Calculations on Br substituting for S in CsCrS2 in R-3m (1 in 14) with r2SCAN meta-GGA yield a unit-cell parameter a of 3.758 Å, a unit cell dimension c of 23.27 Å, an average distance from the dopant site to its 3 nearest neighbors of 2.762 Å and a relative change in mean atomic volume of 2.565 %. With r2SCAN meta-GGA, we obtain for Ti2TaNbRu4 in No. 166 a unit-cell parameter a of 4.407 Å and a unit cell dimension c of 21.61 Å. With DFT (PBEsol), we obtain for rock-salt CaTe in Fm-3m a unit-cell parameter a of 6.297 Å, a crystallographic density Dx of 4.460 g/cm³, an avg. NN distance rNN of 3.149 Å and a shortest interatomic contact of 3.149 Å. As measured, it has a = 6.34 Å (rock-salt, 298 K) and a density of 4.33 g/cm³ (B1). With r2SCAN meta-GGA, we obtain for In3NP2 in No. 6 a unit-cell parameter a of 6.859 Å, a b-axis lattice constant of 3.957 Å and a unit cell dimension c of 9.675 Å. Calculations on the point defect Br_Se in Cd2SSe in No. 166 (25% Br substitution) with DFT (PBE) yield a unit-cell parameter a of 3.987 Å, a unit cell dimension c of 19.61 Å, an average distance from the dopant site to its 6 nearest neighbors of 2.955 Å and a relative change in mean atomic volume of 2.025 %. Calculations on AgF in No. 139 with DFT (PBEsol) yield a unit-cell parameter a of 3.450 Å, a unit cell dimension c of 4.881 Å, a crystallographic density Dx of 7.252 g/cm³, an avg. NN distance rNN of 2.440 Å and an average distance d_avg from F to the 6 nearest atoms of 2.440 Å. Experiment gives AgF (Fm-3m) a density of 7.076 g/cm³ (293 K). Calculations on Nb substituting for Zr (site 2 of 3) in TiZr5N6 in P-6m2 (5% Nb) with r2SCAN meta-GGA yield a unit-cell parameter a of 3.141 Å, a unit cell dimension c of 16.30 Å, an average distance from the dopant site to its 6 nearest neighbors of 2.246 Å and a relative change in mean atomic volume of -0.569 %. With DFT (PBEsol), we obtain for a (10-10)-oriented slab of PtTe (thickness t ≈ 7 Å) a unit-cell parameter a of 4.221 Å, a b-axis lattice constant of 5.547 Å, an avg. NN distance rNN of 2.741 Å and a distance between the outermost atomic planes of 5.804 Å. With DFT (PBE), we obtain for Pb substituting for Ga in InGaAl2O6 in R3 (1 in 4) a unit-cell parameter a of 5.108 Å, a unit cell dimension c of 13.99 Å, an average distance from the dopant site to its 6 nearest neighbors of 2.325 Å and a relative change in mean atomic volume of 4.039 %. Calculations on a (110)-oriented slab of Ni2HgSi (≈8-Å-thick layer, indices in the ordered crystal's lattice basis) with DFT (PBE) yield a unit-cell parameter a of 4.035 Å, a b-axis lattice constant of 6.672 Å, an avg. NN distance rNN of 2.435 Å and a distance between the outermost atomic planes of 6.750 Å. Calculations on In2Al2P3As in No. 8 with DFT (PBE) yield a unit-cell parameter a of 7.072 Å, a b-axis lattice constant of 4.085 Å, a unit cell dimension c of 13.62 Å, a crystallographic density Dx of 3.870 g/cm³, an avg. NN distance rNN of 2.461 Å and an average distance d_avg from Al to the 4 nearest atoms of 2.442 Å. Calculations on the point defect Ga_Sn in SnMgO2 in No. 11 (1-in-8 replacement) with DFT (PBEsol) yield a unit-cell parameter a of 4.969 Å, a b-axis lattice constant of 3.502 Å, a unit cell dimension c of 7.459 Å, an average distance from the dopant site to its 4 nearest neighbors of 1.999 Å and a relative change in mean atomic volume of -0.988 %. Calculations on the point defect B_Si (site 1 of 4) in Sn2Si4C5Ge in No. 8 (1-in-12 replacement) with r2SCAN meta-GGA yield a unit-cell parameter a of 12.62 Å, a b-axis lattice constant of 3.269 Å, a unit cell dimension c of 8.066 Å, an average distance from the dopant site to its 3 nearest neighbors of 1.752 Å and a relative change in mean atomic volume of -2.254 %. With DFT (PBE), we obtain for the point defect Mn_Co in Co2NiSi6 in No. 164 (12.5% Mn substitution) a unit-cell parameter a of 3.808 Å, a unit cell dimension c of 9.326 Å, an average distance from the dopant site to its 8 nearest neighbors of 2.328 Å and a relative change in mean atomic volume of 0.562 %. Calculations on ZrTaC2 in R-3m with DFT (PBEsol) yield a unit-cell parameter a of 3.208 Å and a unit cell dimension c of 15.80 Å. Calculations on the point defect Si_Ge in Mg2SnGeO6 in No. 146 (1-in-4 replacement) with DFT (PBEsol) yield a unit-cell parameter a of 5.109 Å, a unit cell dimension c of 13.80 Å, an average distance from the dopant site to its 6 nearest neighbors of 1.835 Å and a relative change in mean atomic volume of -1.183 %. With DFT (PBEsol), we obtain for the point defect Mn_Ti in TiW in No. 65 (1-in-16 replacement) a unit-cell parameter a of 3.138 Å, a b-axis lattice constant of 4.472 Å, a unit cell dimension c of 4.412 Å, an average distance from the dopant site to its 8 nearest neighbors of 2.636 Å and a relative change in mean atomic volume of -1.004 %. Calculations on RuCuAl4 in No. 97 with r2SCAN meta-GGA yield a unit-cell parameter a of 5.937 Å, a unit cell dimension c of 5.151 Å, a crystallographic density Dx of 4.986 g/cm³, an avg. NN distance rNN of 2.538 Å and a shortest interatomic contact of 2.538 Å. Calculations on the point defect Pb_Ba in Ba3W2O9 in No. 167 (1-in-6 replacement) with DFT-LDA yield a unit-cell parameter a of 10.02 Å, a unit cell dimension c of 13.70 Å, an average distance from the dopant site to its 12 nearest neighbors of 2.888 Å and a relative change in mean atomic volume of -0.413 %. With DFT (PBE), we obtain for Ni a unit-cell parameter a of 3.517 Å, a crystallographic density Dx of 8.958 g/cm³, an avg. NN distance rNN of 2.487 Å and an average distance d_avg from Ni to the 12 nearest atoms of 2.487 Å. Experimentally, it has a = 3.52 Å (fcc, 298 K) and a density of 8.8 g/cm³ (fcc, 293 K). With DFT (PBEsol), we obtain for the point defect I_S in Pb3S2Se in No. 139 (1-in-10 replacement) a unit-cell parameter a of 4.258 Å, a unit cell dimension c of 18.08 Å, an average distance from the dopant site to its 6 nearest neighbors of 3.268 Å and a relative change in mean atomic volume of 2.556 %. With DFT (PBEsol), we obtain for In4GaAs4Sb in No. 8 a unit-cell parameter a of 7.471 Å, a b-axis lattice constant of 4.314 Å and a unit cell dimension c of 17.76 Å. With DFT (PBEsol), we obtain for the point defect Ge_Si in orthorhombic PtSi in No. 62 (12.5% Ge substitution) a unit-cell parameter a of 5.595 Å, a b-axis lattice constant of 3.618 Å, a unit cell dimension c of 5.952 Å, an average distance from the dopant site to its 8 nearest neighbors of 2.651 Å and a relative change in mean atomic volume of 1.169 %. Calculations on the point defect Bi_Te in Hg5S4Te in No. 119 (1-in-5 replacement) with DFT (PBEsol) yield a unit-cell parameter a of 4.231 Å, a unit cell dimension c of 30.45 Å, an average distance from the dopant site to its 4 nearest neighbors of 2.806 Å and a relative change in mean atomic volume of 0.249 %.